Computed values

An O atom (bonded to 1 In, 1 Ga and 1 Zn; 3.44 Å from the defect) at interstitial H (charge +1; as a hydroxyl; nearest metals Ga at 2.4 Å, In at 2.7 Å, Zn at 2.9 Å, In at 2.9 Å and Zn at 3.2 Å) in low-density a-InGaZnO₄ (ρ = 4.75 g/cm³) was studied in r2SCAN meta-GGA (remark: not checked against measurements; a learned potential made the glass; without the cell's charged background, about 0.2 eV higher per unit of positive charge; with the core hole its sign may differ), where its initial-state O 1s core-level binding energy shift relative to the O average in the defect-free film equals 0.06 eV and its O 1s binding energy shift in the initial-state approximation, relative to the same atom without the defect equals 0.55 eV.